DFT results

crystal & case & theory & remark & result \\
\hline
(N2)_i in low-density a-InGaZnO4 (ρ = 5.24 g cm⁻³) & averaged over sites bordering voids, Fermi level at the bottom of the conduction band, N2 gas as reference & r²SCAN & a learned potential made the glass; not checked against measurements; without dispersion & formation energy (charge 0) -0.09 eV \\
CCHCHCHC on Ru(0001) & - & rev-vdW-DF2 & this method missed its lab check & formation energy (against CH4(g) and H2(g)) 3.79 eV \\
atomic C adsorbed on Mo(110) precovered with 12.5 CO per nm² & 1.12 nm² cell & rev-vdW-DF2 & this method missed its lab check on clean surfaces & formation energy (against CH4(g) and H2(g)) 1.81 eV; change in adsorption energy from the clean surface (positive if weaker) 0.94 eV \\